Simulation summary

With ωB97M-V/SMD//B3LYP-D4 with no outer waters, we obtain for aqueous [Ga(CH3S)(H2O)5]²⁺ (octahedral, singlet, ligand bound by 1 thiol S; ligand, in any protonation state: methanethiolate) a HOMO energy of -8.852 eV, an orbital energy of the possibly diffuse LUMO of 0.171 eV, a gas-to-solution transfer energy (continuum solvent model) of -987.3 kJ mol⁻¹ and a μ (center-of-mass origin) of 16.51 D.